r2SCAN+rVV10 run on MoSi2N4 on Mo0.75W0.25S2 finished: interface binding energy = 20.2 meV/Å², interlayer spacing = 3.35 angstrom, interface dipole barrier = -0.120 eV
a dielectric-dependent hybrid + SOC run on strontium hafnate–SrZr₀.₇₅Hf₀.₂₅O₃ heterointerface (substrate: Ca₀.₅Pb₀.₅HfO₃(001)) finished: band offset VBM(SrHfO₃) − VBM(SrZr₀.₇₅Hf₀.₂₅O₃) = 0.0220 eV, theoretical Eg(SrHfO₃) = 6.40 eV, theoretical Eg(SrZr₀.₇₅Hf₀.₂₅O₃) = 6.01 eV